Simulation summary

At the HSE06 hybrid DFT level, V5Si4O13F2 (P1) shows a calculated minimum direct energy gap of 1.32 eV.
According to HSE06 hybrid DFT, Li5AsO (Pna2_1) has a calculated minimum direct energy gap of 2.53 eV and a bandgap calculated with spin–orbit coupling (SOC) of 2.48 eV.
According to HSE06 hybrid DFT, CaTcSiO5 (C2/c) has a calculated minimum direct energy gap of 3.07 eV.
At the HSE06 hybrid DFT level, Ba2Mn2O5 (Ama2) shows a calculated minimum direct energy gap of 3.13 eV.
According to r2SCAN meta-GGA, Ag2Zn3O4 (Pna2_1) has a calculated minimum direct energy gap of 0.42 eV.
At the r²SCANh level, Hf2Sn4Nb2O13 (P1) shows a calculated minimum direct energy gap of 2.63 eV, a volumetric mass density of 6.58 g/cc and a formation energy ΔEcp relative to the most competing phases of 55 meV atom⁻¹.
At the HSEsol level, Na2CuSb (Cmcm) shows a calculated minimum direct energy gap of 1.20 eV, a bandgap calculated with spin–orbit coupling (SOC) of 0.97 eV, a volumetric mass density of 3.98 g/cc and a formation energy ΔEcp relative to the most competing phases of -12 meV atom⁻¹.
At the r²SCAN+U level, CuAlCrO4 (C2/c) shows a calculated minimum direct energy gap of 0.97 eV.
According to HSE06 hybrid DFT, Ge3N4 (P2_1/m) has a calculated minimum direct energy gap of 2.42 eV and a bandgap calculated with spin–orbit coupling (SOC) of 1.98 eV.
At the r²SCAN+rVV10 level, GeSb2Se7 (P21/c) shows a calculated minimum direct energy gap of 1.18 eV.
According to r²SCANh, RbTlGe2Te3 (P2_13) has a calculated minimum direct energy gap of 2.01 eV, a bandgap calculated with spin–orbit coupling (SOC) of 1.61 eV, a volumetric mass density of 5.20 g/cc and a formation energy ΔEcp relative to the most competing phases of 118 meV atom⁻¹.
According to r²SCAN+U, FeMoO4 (P-1) has a calculated minimum direct energy gap of 1.15 eV.
According to HSE06+D3, Te2SO7 (Pmn2_1) has a calculated minimum direct energy gap of 5.04 eV, a volumetric mass density of 4.69 g/cc and a formation energy ΔEcp relative to the most competing phases of -45 meV atom⁻¹. In experiments on it, the density is 4.61 g/cm³ (calculated from X-ray cell).
At the HSE06 hybrid DFT level, Zn2SiO4 (Fd-3m) shows a calculated minimum direct energy gap of 4.55 eV, a volumetric mass density of 5.46 g/cc and a formation energy ΔEcp relative to the most competing phases of 143 meV atom⁻¹. Measurements on Zn2SiO4 (willemite, R-3) find a band gap of 5.4 eV and a density of 3.9 g/cm³.
At the r2SCAN meta-GGA level, KSb3S6 (C2/c) shows a calculated minimum direct energy gap of 1.01 eV.
According to HSE06 hybrid DFT, Sr2Ru2O7 (Ima2) has a calculated minimum direct energy gap of 1.58 eV.
According to r²SCAN+rVV10, SeO2 (Pbcm) (treated as non-magnetic) has a calculated minimum direct energy gap of 3.90 eV.
At the PBE0 level, CsLiCl2 (P4/nmm) shows a calculated minimum direct energy gap of 7.36 eV, a volumetric mass density of 3.02 g/cc and a formation energy ΔEcp relative to the most competing phases of 13 meV atom⁻¹.
At the r2SCAN meta-GGA level, Ca2NiN2 (I4/mmm) shows a calculated minimum direct energy gap of 1.06 eV.
According to r²SCANh, MgBe3C2 (P6_3mc) has a calculated minimum direct energy gap of 2.95 eV, a volumetric mass density of 2.48 g/cc and a formation energy ΔEcp relative to the most competing phases of 206 meV atom⁻¹.
At the HSE06 hybrid DFT level, K2AuBi (Cmcm) shows a calculated minimum direct energy gap of 1.58 eV and a bandgap calculated with spin–orbit coupling (SOC) of 1.35 eV.
According to r2SCAN meta-GGA, tetragonal BaC2 has a calculated minimum direct energy gap of 2.63 eV.
According to r2SCAN meta-GGA, ZrTaN3 (R3c) has a calculated minimum direct energy gap of 1.97 eV.
According to HSE06 hybrid DFT, NaCaOsSiO6 (P2_1) has a calculated minimum direct energy gap of 2.12 eV, a volumetric mass density of 6.28 g/cc and a formation energy ΔEcp relative to the most competing phases of 147 meV atom⁻¹.
According to r2SCAN meta-GGA, BaSrZrO4 (P-1) has a calculated minimum direct energy gap of 4.12 eV.
At the HSE06 hybrid DFT level, NaOsSiO5 (C2/c) shows a calculated minimum direct energy gap of 2.44 eV, a volumetric mass density of 5.76 g/cc and a formation energy ΔEcp relative to the most competing phases of -18 meV atom⁻¹.
At the r²SCANh level, Bi2Ti2O7 (Fd-3m) shows a calculated minimum direct energy gap of 3.78 eV, a bandgap calculated with spin–orbit coupling (SOC) of 3.31 eV, a volumetric mass density of 7.63 g/cc and a formation energy ΔEcp relative to the most competing phases of 61 meV atom⁻¹. When it is measured, the band gap is 3.0 eV and the band gap is 2.8 eV (pyrochlore, approximate).
At the r²SCAN+U level, LaCuO3 (C2/m) shows a calculated minimum direct energy gap of 1.40 eV.
According to HSE06 hybrid DFT, Mn2SiTe4 (I-4) has a calculated minimum direct energy gap of 1.98 eV and a bandgap calculated with spin–orbit coupling (SOC) of 1.37 eV.
At the HSE06 hybrid DFT level, BiMo2O7(O3) (P2_1/m) shows a calculated minimum direct energy gap of 3.48 eV.
According to r²SCAN+rVV10, MnAuNbS4 (I222) has a calculated minimum direct energy gap of 1.15 eV.
According to r2SCAN meta-GGA, SrMnTiN3 (C2/m) has a calculated minimum direct energy gap of 0.99 eV.